Calculated properties

formula & space group & theory & result \\
\hline
tetragonal MoFe$_{4}$Al$_{3}$ & P4/mmm, tetragonal & r²SCAN & orbital-resolved DOS at E$_{F}$ for Mo 4d (eV⁻¹ per Mo atom) 0.42; orbital-resolved DOS at E$_{F}$ for Fe 3d (eV⁻¹ per Fe atom) 0.80; orbital-resolved DOS at E$_{F}$ for Al 3p (eV⁻¹ per Al atom) 0.14 \\
YMg30CrO32 & P4/mmm & r2SCAN+U & orbital-resolved DOS at E$_{F}$ for Y 4d (eV⁻¹ per Y atom) 0.002; orbital-resolved DOS at E$_{F}$ for Cr 3d (eV⁻¹ per Cr atom) 1.71; orbital-resolved DOS at E$_{F}$ for O 2p (eV⁻¹ per O atom) 0.009 \\
orthorhombic CaYAg$_{3}$ & Cmcm, orthorhombic & r²SCAN & orbital-resolved DOS at E$_{F}$ for Ca 3d (eV⁻¹ per Ca atom) 0.61; orbital-resolved DOS at E$_{F}$ for Y 4d (eV⁻¹ per Y atom) 1.25; orbital-resolved DOS at E$_{F}$ for Ag 4d (eV⁻¹ per Ag atom) 0.036 \\
monoclinic YAu$_{8}$Zn$_{2}$ & C2/m, monoclinic & r²SCAN & orbital-resolved DOS at E$_{F}$ for Y 4d (eV⁻¹ per Y atom) 0.39; orbital-resolved DOS at E$_{F}$ for Au 5d (eV⁻¹ per Au atom) 0.048; orbital-resolved DOS at E$_{F}$ for Zn 3d (eV⁻¹ per Zn atom) 0.004 \\
tetragonal K$_{8}$SrPo$_{6}$ & I$\bar{4}$2m, tetragonal & r2SCAN+rVV10 & orbital-resolved DOS at E$_{F}$ for Sr 4d (eV⁻¹ per Sr atom) 0.10; orbital-resolved DOS at E$_{F}$ for Po 6p (eV⁻¹ per Po atom) 0.75 \\
La2Al3Si4 & Cmce & r²SCAN & orbital-resolved DOS at E$_{F}$ for La 5d (eV⁻¹ per La atom) 0.44; orbital-resolved DOS at E$_{F}$ for La 4f (eV⁻¹ per La atom) 0.11; orbital-resolved DOS at E$_{F}$ for Al 3p (eV⁻¹ per Al atom) 0.13; orbital-resolved DOS at E$_{F}$ for Si 3p (eV⁻¹ per Si atom) 0.17 \\
tetragonal Ni$_{6}$RuPt & P4/mmm, tetragonal & r²SCAN & orbital-resolved DOS at E$_{F}$ for Ni 3d (eV⁻¹ per Ni atom) 1.03; orbital-resolved DOS at E$_{F}$ for Ru 4d (eV⁻¹ per Ru atom) 0.62; orbital-resolved DOS at E$_{F}$ for Pt 5d (eV⁻¹ per Pt atom) 0.81 \\
Y8Ge3Se4S & R-3m & r²SCAN & orbital-resolved DOS at E$_{F}$ for Y 4d (eV⁻¹ per Y atom) 0.36; orbital-resolved DOS at E$_{F}$ for Ge 4s (eV⁻¹ per Ge atom) 0.001; orbital-resolved DOS at E$_{F}$ for Ge 4p (eV⁻¹ per Ge atom) 0.093; orbital-resolved DOS at E$_{F}$ for Se 4p (eV⁻¹ per Se atom) 0.050; orbital-resolved DOS at E$_{F}$ for S 3p (eV⁻¹ per S atom) 0.038 \\
monoclinic Sc$_{4}$Zr$_{2}$Ge$_{3}$C$_{3}$ & C2/c, monoclinic & r²SCAN & orbital-resolved DOS at E$_{F}$ for Sc 3d (eV⁻¹ per Sc atom) 0.52; orbital-resolved DOS at E$_{F}$ for Zr 4d (eV⁻¹ per Zr atom) 0.63; orbital-resolved DOS at E$_{F}$ for Ge 4s (eV⁻¹ per Ge atom) 0.012; orbital-resolved DOS at E$_{F}$ for Ge 4p (eV⁻¹ per Ge atom) 0.21; orbital-resolved DOS at E$_{F}$ for C 2p (eV⁻¹ per C atom) 0.047 \\
cubic NbMn$_{4}$Ga & F$\bar{4}$3m, cubic & r²SCAN & orbital-resolved DOS at E$_{F}$ for Nb 4d (eV⁻¹ per Nb atom) 0.69; orbital-resolved DOS at E$_{F}$ for Mn 3d (eV⁻¹ per Mn atom) 0.77; orbital-resolved DOS at E$_{F}$ for Ga 4s (eV⁻¹ per Ga atom) 0.023; orbital-resolved DOS at E$_{F}$ for Ga 4p (eV⁻¹ per Ga atom) 0.34 \\
tetragonal SrNiPdAs$_{2}$ & I4/mmm, tetragonal & r²SCAN & orbital-resolved DOS at E$_{F}$ for Sr 4d (eV⁻¹ per Sr atom) 0.23; orbital-resolved DOS at E$_{F}$ for Ni 3d (eV⁻¹ per Ni atom) 0.64; orbital-resolved DOS at E$_{F}$ for Pd 4d (eV⁻¹ per Pd atom) 0.33; orbital-resolved DOS at E$_{F}$ for As 4s (eV⁻¹ per As atom) 0.044; orbital-resolved DOS at E$_{F}$ for As 4p (eV⁻¹ per As atom) 0.43 \\
rhombohedral K$_{2}$CoBr$_{6}$ & R$\bar{3}$m, rhombohedral & r2SCAN+U+rVV10 & orbital-resolved DOS at E$_{F}$ for Co 3d (eV⁻¹ per Co atom) 0.16; orbital-resolved DOS at E$_{F}$ for Br 4p (eV⁻¹ per Br atom) 0.68 \\
orthorhombic Y$_{8}$Ru$_{3}$Pt$_{2}$ & Cmmm, orthorhombic & r²SCAN & orbital-resolved DOS at E$_{F}$ for Y 4d (eV⁻¹ per Y atom) 0.54; orbital-resolved DOS at E$_{F}$ for Ru 4d (eV⁻¹ per Ru atom) 0.22; orbital-resolved DOS at E$_{F}$ for Pt 5d (eV⁻¹ per Pt atom) 0.060 \\
hexagonal Zr$_{2}$Mn$_{4}$P$_{3}$ & P$\bar{6}$2m, hexagonal & r²SCAN & orbital-resolved DOS at E$_{F}$ for Zr 4d (eV⁻¹ per Zr atom) 0.54; orbital-resolved DOS at E$_{F}$ for Mn 3d (eV⁻¹ per Mn atom) 0.56; orbital-resolved DOS at E$_{F}$ for P 3p (eV⁻¹ per P atom) 0.10 \\
tetragonal Mg$_{4}$Ir$_{2}$Au & I4/mmm, tetragonal & r²SCAN & orbital-resolved DOS at E$_{F}$ for Ir 5d (eV⁻¹ per Ir atom) 0.36; orbital-resolved DOS at E$_{F}$ for Au 5d (eV⁻¹ per Au atom) 0.079 \\
Co2Ni3Pd & R-3m & r²SCAN & orbital-resolved DOS at E$_{F}$ for Co 3d (eV⁻¹ per Co atom) 0.98; orbital-resolved DOS at E$_{F}$ for Ni 3d (eV⁻¹ per Ni atom) 0.93; orbital-resolved DOS at E$_{F}$ for Pd 4d (eV⁻¹ per Pd atom) 0.36 \\